DFT results

At the HSE06 ΔSCF on r²SCAN+rVV10 geometries level, an N atom (in C8H26N4Zr; bonded to 2 C and Zr; one of 2 alike) of reacted Zr(NMe2)4 (turned into C8H26N4Zr (with H2 from the slab, on O)) on hydroxylated monoclinic HfO2(-111), with 2.3 terminal OH, 2.3 bridging OH and 2.3 H2O per nm² (coverage 0.76 per nm²) (remark: its lab check passed, but had no case like this; other products may be lower) shows an E$_B$(N 1s) (adsorbate-free surface E$_{vac}$ = 0, calibrated to one experimental line) of 403.54 eV.

According to HSE06 ΔSCF on r²SCAN+rVV10 geometries, an N atom (bonded to 2 H and C, and to La of the surface; donating 2 H bonds to O) of intact adsorbed aniline on bare hexagonal La$_2$O$_3$(0001) surface (coverage = 0.83/nm2) (remark: its lab check passed, but had no case like this; a little less sure, as it converged slowly) has an E$_B$(N 1s) (adsorbate-free surface E$_{vac}$ = 0, calibrated to one experimental line) of 404.13 eV.